When rhombohedral CoPt2Ni4 intermetallic (R3m, no. 160) is calculated with DFT-PBEsol, the D(E) averaged from about 0.2 eV below to about 0.2 eV above E_F is 1.410 states/eV per atom, the spin polarization ratio near the Fermi energy is -72.38 % and the maximum local spin moment is 1.834 μ_B.
We ran DFT-HSE06 on a (10-10) film of TaW6 (about 10 Å thick ({541} on the underlying cubic axes), with Nb for the outermost W) and found that its D(E) averaged from about 0.2 eV below to about 0.2 eV above E_F is 0.546 states/eV per atom.
When tetragonal TiGa intermetallic (I4_1/amd, no. 141) is calculated with SCAN+rVV10, the D(E) averaged from about 0.2 eV below to about 0.2 eV above E_F is 0.696 states/eV per atom.
When the (10-10) surface of ScAuSn (P63mc) (15.7 Å film) is calculated with DFT-r2SCAN, the D(E) averaged from about 0.2 eV below to about 0.2 eV above E_F is 0.342 states/eV per atom.
When LaZrCu (Cmcm) is calculated with DFT-HSE06, the D(E) averaged from about 0.2 eV below to about 0.2 eV above E_F is 0.791 states/eV per atom.
We ran DFT-PBEsol on a film with its surfaces parallel to the (100) planes of cobalt distannide (~13 Å thick, outermost Sn replaced by Sc) and found that its D(E) averaged from about 0.2 eV below to about 0.2 eV above E_F is 0.591 states/eV per atom.
We ran WC on tetragonal V4W3Cr intermetallic (P4/mmm, no. 123) and found that its D(E) averaged from about 0.2 eV below to about 0.2 eV above E_F is 0.875 states/eV per atom.
When a (100) slab of tetragonal barium yttrium oxide BaY2O2 (I4/mmm, no. 139) (7.9 Å thick layer) is calculated with DFT (LDA), the D(E) averaged from about 0.2 eV below to about 0.2 eV above E_F is 0.668 states/eV per atom.
When the (001) surface of TaRh2 (Cmcm) (7.8 Å film) is calculated with DFT (LDA), the D(E) averaged from about 0.2 eV below to about 0.2 eV above E_F is 0.794 states/eV per atom.
When a (001) slab of orthorhombic barium nickel silicide BaNiSi (Cmce, no. 64) (7.5 Å thick layer) is calculated with r2SCAN+rVV10, the D(E) averaged from about 0.2 eV below to about 0.2 eV above E_F is 0.710 states/eV per atom.
When a film with its surfaces parallel to the (100) planes of molybdenum cobalt boride Mo2CoB2 (thickness ≈ 11 Å) is calculated with DFT-HSE06, the D(E) averaged from about 0.2 eV below to about 0.2 eV above E_F is 0.448 states/eV per atom.
We ran r2SCAN+SOC on a (110) slab of tetragonal Zr2NbPd intermetallic (P4/mmm, no. 123) (7.1 Å thick layer) and found that its D(E) averaged from about 0.2 eV below to about 0.2 eV above E_F is 1.511 states/eV per atom.